1. non-crystalline In–Ga–Zn oxide with [In]:[Ga]:[Zn] = 2:1:1, metal with a share of the trapped electrons at an O vacancy holding one H (charge -1; with two electrons trapped on metals): r2SCAN (remark: such values missed their lab check, which had only other elements; a learned potential made the glass; most sites may ionize in a larger cell; some sites aren't minima in HSE06; some sites include a lasting rearrangement of the glass; most sites are probably less stable than at charge +1) size of the quadrupole coupling C_Q of ¹¹⁵In, mean over the 3 sites where it's bonded to 4 O and 1 H 232 MHz, site-averaged magnitude of C_Q for ¹¹⁵In coordinated to 5 O (5 sites) 229 MHz
2. non-crystalline In–Ga–Zn oxide with [In]:[Ga]:[Zn] = 1:3:6, metal with a share of the trapped electrons at an O vacancy holding one H (charge -1; with two electrons trapped on metals): r2SCAN (remark: such values missed their lab check, which had only other elements; a learned potential made the glass; most sites may ionize in a larger cell; some sites aren't minima in HSE06; some sites include a lasting rearrangement of the glass; most sites are probably less stable than at charge +1) mean magnitude of the ¹¹⁵In quadrupolar coupling constant C_Q over 8 sites where that atom is In 273 MHz, smallest ¹¹⁵In NMR quadrupolar coupling magnitude C_Q among 8 sites where the atom in question is indium 159 MHz, ¹¹⁵In nuclear quadrupole coupling constant C_Q (absolute value, maximum over 8 indium sites) 366 MHz, 1σ spread in the magnitude of C_Q(¹¹⁵In) across 8 In sites 74 MHz
3. amorphous In-Ga-Zn oxide (In:Ga:Zn = 1:2:1), metal with a share of the trapped electrons at an O vacancy (charge 0): LAK on r2SCAN geometries (remark: such values missed their lab check, which had only other elements; a learned potential made the glass; some sites include a lasting rearrangement of the glass) site-averaged magnitude of C_Q for ¹¹⁵In coordinated to 5 O (4 sites) 182 MHz
4. amorphous In-Ga oxide (In:Ga = 2:1), nearest metal to an H on metal at interstitial H (charge -1): HSE06 on r2SCAN geometries (remark: such values missed their lab check, which had only other elements; a learned potential made the glass; some sites include a lasting rearrangement of the glass; most sites probably have a lower form) size of the quadrupole coupling C_Q of ¹¹⁵In, mean over the 3 sites where it's bonded to 6 O and 1 H 289 MHz
5. amorphous In-Ga oxide (In:Ga = 1:1), nearest metal to an H on metal at an O vacancy holding one H (charge +1): HSE06 on r2SCAN geometries (remark: such values missed their lab check, which had only other elements; a learned potential made the glass; some sites aren't minima in HSE06; some sites include a lasting rearrangement of the glass) mean magnitude of the ¹¹⁵In quadrupolar coupling constant C_Q over 7 sites where that atom is In 263 MHz, smallest ¹¹⁵In NMR quadrupolar coupling magnitude C_Q among 7 sites where the atom in question is indium 212 MHz, ¹¹⁵In nuclear quadrupole coupling constant C_Q (absolute value, maximum over 7 indium sites) 401 MHz, 1σ spread in the magnitude of C_Q(¹¹⁵In) across 7 In sites 68 MHz, size of the quadrupole coupling C_Q of ¹¹⁵In, mean over the 3 sites where it's bonded to 4 O and 1 H 233 MHz, size of the quadrupole coupling C_Q of ¹¹⁵In, mean over the 3 sites where it's bonded to 5 O and 1 H 247 MHz
6. non-crystalline In–Ga–Zn oxide with [In]:[Ga]:[Zn] = 3:2:1, metal atom (of those within 4 Å) whose 1s level changes most at interstitial H (charge +1): LAK on r2SCAN geometries (remark: such values missed their lab check, which had only other elements; a learned potential made the glass; some sites include a lasting rearrangement of the glass) mean magnitude of the ¹¹⁵In quadrupolar coupling constant C_Q over 12 sites where that atom is In 254 MHz, smallest ¹¹⁵In NMR quadrupolar coupling magnitude C_Q among 12 sites where the atom in question is indium 106 MHz, ¹¹⁵In nuclear quadrupole coupling constant C_Q (absolute value, maximum over 12 indium sites) 403 MHz, 1σ spread in the magnitude of C_Q(¹¹⁵In) across 12 In sites 93 MHz
7. amorphous In-Zn oxide (In:Zn = 5:1), metal atom (of those within 4 Å) whose 1s level changes most at interstitial H (charge +1): LAK on r2SCAN geometries (remark: such values missed their lab check, which had only other elements; a learned potential made the glass; some sites include a lasting rearrangement of the glass) site-averaged magnitude of C_Q for ¹¹⁵In coordinated to 6 O (7 sites) 137 MHz
8. non-crystalline In–Ga–Zn oxide with [In]:[Ga]:[Zn] = 4:2:3, nearest metal to an H on metal at an O vacancy holding one H (charge -1; with two electrons trapped on metals): LAK on r2SCAN geometries (remark: such values missed their lab check, which had only other elements; a learned potential made the glass; most sites may ionize in a larger cell; some sites include a lasting rearrangement of the glass; most sites are probably less stable than at charge +1) mean magnitude of the ¹¹⁵In quadrupolar coupling constant C_Q over 6 sites where that atom is In 225 MHz, smallest ¹¹⁵In NMR quadrupolar coupling magnitude C_Q among 6 sites where the atom in question is indium 150 MHz, ¹¹⁵In nuclear quadrupole coupling constant C_Q (absolute value, maximum over 6 indium sites) 315 MHz, 1σ spread in the magnitude of C_Q(¹¹⁵In) across 6 In sites 68 MHz
9. amorphous In-Ga-Zn oxide (In:Ga:Zn = 3:1:1), metal atom (of those within 4 Å) whose 1s level changes most at an O vacancy (charge +2): HSE06 on r2SCAN geometries (remark: such values missed their lab check, which had only other elements; a learned potential made the glass; some sites aren't minima in HSE06; some sites include a lasting rearrangement of the glass) mean magnitude of the ¹¹⁵In quadrupolar coupling constant C_Q over 23 sites where that atom is In 310 MHz, smallest ¹¹⁵In NMR quadrupolar coupling magnitude C_Q among 23 sites where the atom in question is indium 124 MHz, ¹¹⁵In nuclear quadrupole coupling constant C_Q (absolute value, maximum over 23 indium sites) 677 MHz, 1σ spread in the magnitude of C_Q(¹¹⁵In) across 23 In sites 126 MHz, site-averaged magnitude of C_Q for ¹¹⁵In coordinated to 4 O (8 sites) 371 MHz, site-averaged magnitude of C_Q for ¹¹⁵In coordinated to 5 O (14 sites) 285 MHz